GB diffusion of Al in bcc Mo (along the Σ5(310)[001] STGB) | DFT (PBEsol) (remark: the same calculation in r2SCAN missed its lab check) | relative energy of substitutional Al, referenced to the most stable Al state there 0.00 eV | relative energy of the Al interstitial or interstitialcy, referenced to the most stable Al state there 1.68 eV
ruthenium monosilicide [Pm-3m, cubic], iron diffusion via vacancies, on Ru's site, paired with a vacancy of Ru | optB86b-vdW on r²SCAN geometries (remark: not checked against measurements; an upper bound; activation energies built on it missed their lab check) | 3D migration barrier 3.70 eV | highest saddle-point energy for solute jumps, relative to the most stable solute–vacancy pair 3.26 eV
InGaZnO4 in a low-density amorphous state at 5.24 g/cm³, O atom (neighbours In at 2.12 Å (which has 4 O), In at 2.15 Å (5 O), Zn at 2.15 Å (4 O); 2.22 Å from the defect) at an O vacancy (charge +2; the missing O was bonded to 1 In, 1 Ga and 1 Zn; nearest metals In at 1.8 Å, Zn at 2.1 Å, Ga at 2.5 Å, Zn at 2.8 Å and Zn at 3.1 Å), 1 eV broadening, energy scale calibrated to ZnO's measured peak | LAK with a full core hole on r²SCAN geometries (remark: such values missed their lab check; a learned potential made the glass; includes a lasting rearrangement of the glass) | O K-edge absorption onset at a cross section of 0.25 Mb 530.66 eV | O K-edge XAS centroid (528–548 eV) 537.71 eV | O K-edge NEXAFS peak position (1st of 4) 531.8 eV | O K-edge photoabsorption peak location (no. 2 of 4) 533.0 eV | E_peak (O K-edge absorption, peak 3 of 4) 536.0 eV | O K-edge XAS peak position (4th of 4 peaks) 539.8 eV
amorphous ternary oxide containing gallium and zinc in a mole ratio of 2 to 1, Ga atom (bonded to 4 O; 2.63 Å from the defect) at an O vacancy holding one H (charge +1; as H on metal; the missing O was bonded to 2 Ga and 1 Zn; nearest metals Ga at 2.1 Å, Zn at 2.4 Å, Ga at 2.5 Å, Ga at 2.6 Å and Zn at 3.2 Å) | DFT (r2SCAN) (remark: not checked against measurements; a learned potential made the glass; without the cell's charged background, about 0.2 eV higher per unit of positive charge; with the core hole its sign may differ) | Ga 1s BE shift (initial state only) vs. mean Ga BE of the defect-free film 0.17 eV | Ga 1s binding energy shift in the initial-state approximation, relative to the same atom without the defect 0.34 eV
wurtzite BeO [P63mc], Zn on Be's site next to a vacancy of Be, in the lowest form on its migration path | hybrid DFT (HSE06) (remark: a rival form or path lies close; not checked against measurements) | min eig(Pij), elastic dipole tensor, q = -2, EF − E_VBM = 0 (positive for expansion) 9.8 eV | intermediate principal value of the force dipole tensor (elastic dipole, positive for dilation of the crystal) in the -2 charge state, EF at the valence band top 24.7 eV | largest eigenvalue of the defect force-dipole tensor at charge -2, with the Fermi level at the valence band edge (positive when the defect expands the lattice) 25.6 eV
initially bare α-Al2O3(1-102), after replacing 12.3 O per nm² by S, 1.22 nm² cell | HSE06//r²SCAN+rVV10 (remark: a rebuilt layer, which a real surface needn't reach) | Ev of the slab's upper half relative to E_vac -7.03 eV | lowest unoccupied eigenvalue of the upper half of the slab, aligned to the vacuum level -3.15 eV
interstitial O near the interface of orthorhombic Hf0.5Zr0.5O2(100) on amorphous SiO2, 0.1 Å into the orthorhombic Hf0.5Zr0.5O2 from interface 1, bonded to 2 Hf + 1 Zr at charge +1, bonded to 1 Hf + 1 Si + 1 Zr at charge -2 | DFT (r2SCAN) (remark: one site in one model; the defect moves or rebonds away from this site; the same calculation in HSE06 missed its lab check) | effective Hubbard correlation energy U of the defect at charge 0 0.75 eV | effective Hubbard correlation energy U of the defect at charge -1 -0.91 eV
amorphous In-Ga-Zn oxide (In:Ga:Zn = 2:1:3), O atom (bonded to 2 In and 2 Zn; 3.37 Å from the defect) at an O vacancy (charge 0; the missing O was bonded to 1 Ga and 2 Zn; nearest metals Ga at 1.4 Å, Zn at 1.5 Å, Zn at 2.1 Å, Zn at 3.1 Å and In at 3.5 Å) | HSE06 on r²SCAN geometries (remark: such values missed their lab check; a learned potential made the glass) | ¹⁷O NMR quadrupolar coupling parameter C_Q 2.00 MHz
rhombohedral lanthanum aluminium oxide [R-3c, rhombohedral], complex of hydrogen in an interstitial position and hydrogen in an interstitial position (H_{i}–H_{i}), charge +2, Ci symmetry, local vibrational mode: the 2nd highest of 5, shared by the defect's H and H | PBEsol at r²SCAN's lattice | ν_harm 3113 1/cm
(0001) face of 4H-SiC fully covered with OH, one on each surface Si atom, ordered monolayer of the aminosilane C15H33NSi (O-H* + R-SiMe2(NMe2) → O-SiMe2R* + HNMe2, R = undec-10-enyl), 3.05 molecules per nm², 1 per cell | rev-vdW-DF2 (remark: this kind of calculation missed its lab check; on the hexagonally stacked one of this polytype's two terraces; the reference surface relaxed to a lower form) | monolayer height, measured from the uncoated surface's highest atom to the molecules' highest atom with H omitted 10.4 angstrom
O vacancy in amorphous In–Si–Zn–O with a cation ratio In:Si:Zn of 3:1:2, mean over 3 sites with 2 In + 2 Zn around the O site | hybrid DFT (HSE06) (remark: a learned potential made the glass; not checked against measurements; the RPA puts such levels lower in energy; leaves out sites that trap nothing; some of its traps are shallow in r2SCAN, and may ionise in a larger cell) | (+2/0) charge transition level below the conduction band minimum, after any downhill hop in each charge state -0.22 eV
glassy GeSe2, reaction Se-Se + H2 → Se-H + H-Se of one molecule with one Se-Se bond, at one 2.41 Å bond picked for a low transition state, with the attacked Se bonded to 1 Ge and 1 Se, and the leaving Se to 1 Se and 1 Ge at an angle of 96° to the bond, in the product | r²SCAN+rVV10 (remark: a learned potential made the glass; other bonds change too) | r(Se_attacked···Se_leaving) 3.86 angstrom | r(Se_attacked–H_mol) for the molecule's attacking atom 1.49 angstrom | H–H separation between the attacking and transferring atoms of the molecule 3.19 angstrom | leaving Se–transferred H separation 1.48 angstrom